a Sr₃SiO₅(101) slab (space group #130) (terminated by a half layer of O over O) was studied in r2SCAN meta-GGA, where its filled surface-state position with respect to the VB maximum equals 0.45 eV, its E_CBM − E_SS (lowest unoccupied surface state) equals 1.12 eV and its average surface stress (f_xx + f_yy)/2 (positive in tension) equals 0.6 N/m.
a CaFe₅O₇(110) slab (space group #63) (terminated by a half layer of O over a half layer of Fe, a half layer of O and 2 O) was studied in r2SCAN+U, where its filled surface-state position with respect to the VB maximum equals 0.12 eV and its average surface stress (f_xx + f_yy)/2 (positive in tension) equals 0.0 N/m.
The (110) surface of Rb2HgO2 (space group I4/mmm) (ending in Rb2HgO2 over Rb2HgO2) was studied in r2SCAN meta-GGA, where its filled surface-state position with respect to the VB maximum equals 0.17 eV and its average surface stress (f_xx + f_yy)/2 (positive in tension) equals 0.4 N/m.
a SrMgSbF(101) slab (space group #129) (terminated by Sr over MgF) was studied in r2SCAN meta-GGA, where its filled surface-state position with respect to the VB maximum equals 0.34 eV and its average surface stress (f_xx + f_yy)/2 (positive in tension) equals 0.1 N/m.
Within r2SCAN meta-GGA, the (010) surface of Na2Zn(OH)4 (space group P21/c) (ending in H over O, OH2, Na and OH) is found to have a filled surface-state position with respect to the VB maximum of 0.37 eV and an average surface stress (f_xx + f_yy)/2 (positive in tension) of -0.2 N/m.
Within r2SCAN meta-GGA, a K₄SrU₃O₁₂(100) slab (space group #229) (terminated by a half layer of K₄O₂ over O) is found to have a filled surface-state position with respect to the VB maximum of 0.24 eV and an average surface stress (f_xx + f_yy)/2 (positive in tension) of 0.5 N/m.
The (111) surface of β-Ni2As2O7 (space group C2/m) (ending in O over O and Ni) was studied in r2SCAN+U, where its filled surface-state position with respect to the VB maximum equals 0.24 eV, its E_CBM − E_SS (lowest unoccupied surface state) equals 0.12 eV and its average surface stress (f_xx + f_yy)/2 (positive in tension) equals 1.1 N/m.
The (100) surface of Cs2PSe5 (space group P-1) (ending in Se over Cs) was studied in r2SCAN+rVV10, where its filled surface-state position with respect to the VB maximum equals 0.14 eV and its average surface stress (f_xx + f_yy)/2 (positive in tension) equals 0.0 N/m.
Within r2SCAN+U, a ZnMn₂F₆(001) slab (space group #136) (terminated by a half layer of ZnF₂ over MnF₂) is found to have a filled surface-state position with respect to the VB maximum of 0.11 eV, an E_CBM − E_SS (lowest unoccupied surface state) of 0.38 eV and an average surface stress (f_xx + f_yy)/2 (positive in tension) of 0.1 N/m.
an YCrTeO₆(101̄0) slab (space group #163) (terminated by Cr (out of CrTe) over a half layer of O, a half layer of O, Te (out of CrTe) and Y₂O₄) was studied in r2SCAN+U, where its filled surface-state position with respect to the VB maximum equals 0.13 eV, its E_CBM − E_SS (lowest unoccupied surface state) equals 1.06 eV and its average surface stress (f_xx + f_yy)/2 (positive in tension) equals -0.3 N/m.
a melilite-type Sr₂MgGe₂O₇(001) slab (terminated by 2 Sr over 2 O) was studied in r2SCAN meta-GGA, where its filled surface-state position with respect to the VB maximum equals 0.15 eV and its average surface stress (f_xx + f_yy)/2 (positive in tension) equals -1.4 N/m.
Within r2SCAN meta-GGA, the (112) surface of TaBO4 (space group I41/amd) (ending in O over O and TaB) is found to have a filled surface-state position with respect to the VB maximum of 0.24 eV and an average surface stress (f_xx + f_yy)/2 (positive in tension) of 2.9 N/m.
a layered perovskite Sr₂Nb₂O₇(150) slab (space group #36) (terminated by SrO₂ over Nb) was studied in r2SCAN meta-GGA, where its filled surface-state position with respect to the VB maximum equals 0.48 eV and its average surface stress (f_xx + f_yy)/2 (positive in tension) equals 0.1 N/m.
Within r2SCAN meta-GGA, an orthorhombic SrPbO₃(100) slab (terminated by 2 O over SrO) is found to have a filled surface-state position with respect to the VB maximum of 0.34 eV and an average surface stress (f_xx + f_yy)/2 (positive in tension) of 0.3 N/m.
Within r2SCAN+U, a BaSr₂Mn₂Si₄O₁₄(100) slab (space group #5) (terminated by a half layer of BaMn₂ over 2 O) is found to have a filled surface-state position with respect to the VB maximum of 0.53 eV, an E_CBM − E_SS (lowest unoccupied surface state) of 0.74 eV and an average surface stress (f_xx + f_yy)/2 (positive in tension) of -0.8 N/m.
Within r2SCAN+rVV10, a C₄H₁₄F₂N₂O₁₀P₂U₂(100) slab (space group #2) (terminated by O over a half layer of F and H) is found to have a filled surface-state position with respect to the VB maximum of 0.10 eV and an average surface stress (f_xx + f_yy)/2 (positive in tension) of -0.1 N/m.